Compound & Symmetry & System & Functional & Result \\
\hline
GeSi$_{2}$N$_{4}$ & Pm & -1% uniaxial strain parallel to [010] & GFN1-xTB (tight binding) & cell volume per atom 12 Å3/atom \\
MgHf & R-3m & - & PET-OMat-S (machine-learned potential) & lowest optical phonon frequency at Γ (imaginary shown as negative) 103.2 cm⁻¹ \\
In$_{3}$Ga$_{4}$P$_{2}$As$_{5}$ & R3m & - & SCAN & computed E$_{g}$^dir 0.216 eV \\
HgSnSe$_{3}$ & P3m1 & +1.2% uniaxial strain parallel to [11-20] & PBE+D3(BJ) & a 3.984 Å; lattice parameter c 9.127 Å; volumetric mass density 7.304 g/cm3; ⟨d$_{NN}$⟩ 2.723 Å; minimum first-shell distance around Sn 2.744 Å; distance from Sn to its farthest first-shell neighbor 2.856 Å \\
cubic CsGeCl3 & Pm-3m & - & LDA & computed electronic band gap 0.3 eV \\
FeCoPt & P3m1 & - & WC & magnetic moment 1.5 μ_B/atom \\
Pt2S2SeTe & C2/m & +1% uniaxial strain along [010], other dimensions held & r²SCAN+D3(BJ) & electronic density of states near the Fermi level (within about 0.4 eV) 0.167 states/eV per atom; E$_{strained}$ − E$_{unstrained}$ 1.115 meV/atom; applied uniaxial stress (σ > 0 for tension) 1.678 GPa \\
Mn$_{3}$Ni$_{3}$AsP$_{2}$ & P-6 & -2.4% isotropic strain within the (0001) plane & PBEsol & cell volume per atom 11 Å3/atom \\
Li2NiGaF7 & Ima2 & - & PBE+U & ΔH$_{f}$ -2.9 eV per atom \\
RbAu & Pm-3m & +1.5% biaxial strain in the (001) plane & PBE & E$_{strained}$ − E$_{unstrained}$ 1.127 meV/atom; direction-averaged in-plane stress σ$_{ip}$ (positive for tension) 0.348 GPa \\
Hf$_{5}$Zr$_{2}$C$_{7}$ & C2/m & -2% isotropic strain within the (100) plane & PBEsol & distance from Zr to its farthest first-shell neighbor 2.312 Å; (100) out-of-plane strain 1.133 % \\
WSnS$_{4}$ & P-3m1 & - & PBE+D3(BJ) & volumetric mass density 6.088 g/cm3; ⟨d$_{NN}$⟩ 2.501 Å; a 3.362 Å; lattice parameter c 24.01 Å; average distance from the Sn site to its 6 nearest neighbors 2.545 Å \\